Simulation summary

formula, symmetry, case, functional, mean U by linear response [eV], mean V to the ligands by linear response [eV], d share of the valence-band top by PBEsol+U+V [%]
LiMnAs, P4/nmm, element: Mn, PBEsol+U+V, 5.52, 0.29, 25
Mn3GeS4, I4/mmm, element: Mn, PBEsol+U+V, 5.87, 0.33, 14